formula, symmetry, theory, remark, net magnetization [μB per atom]
Nb3B2C2, "R-3m, no. 166", rev-vdW-DF2, -, 0.0
B3O3N, "R32, no. 155", HSE06, -, 0.0
MgAl2Ta2O9, "Cc, no. 9", r2SCAN, -, 0.0
Sc4Be3Si5, "P-6m2, no. 187", r2SCAN, -, 0.0
Mo5As4Se, "P-6m2, no. 187", r2SCAN, -, 0.0
B3ON2F, P21, r2SCAN+rVV10, -, 0.0
ilmenite-type lithium niobate, -, r2SCAN, -, 0.0
TlAuGeTe3, "I422, no. 97", r2SCAN, -, 0.0
Ni3MnO4, "Cmmm, no. 65", r2SCAN+U, -, 0.0
Zr3Ti2Ir3, P63/mcm, PBEsol, -, 0.0
rock-salt nickel oxide, -, r2SCAN+U+rVV10, -, 0.0
KC8 (potassium graphite), "Fddd, no. 70", r2SCAN, -, 0.0
Cs5KTi2O7, "Pc, no. 7", r2SCAN, -, 0.0
GaTi3Ge3TaO16, Cmmm, r2SCAN, -, 0.0
Ti3WC4, "C2/m, no. 12", PBEsol, -, 0.0
GaAlGe2Si4Te2, "R-3m, no. 166", r2SCAN+rVV10, -, 0.0
BaY4Si5O17, "P21/m, no. 11", HSE06, -, 0.0
CaTh2CuAs3Te, C2, r2SCAN, -, 0.0
TiAuAl, "I4mm, no. 107", r2SCAN, -, 0.0
GeSb2O5, "Cmc21, no. 36", r2SCAN+rVV10, -, 0.0
Mn2AsTe, "P-6m2, no. 187", r2SCAN, -, 0.0
ErHgSn, "P63/mmc, no. 194", r2SCAN, 4f moments left out, 0.0
Fe2CoPt, "Fm-3m, no. 225", r2SCAN, -, 2.2
Nb2Ni, P42/mnm, r2SCAN, -, 0.1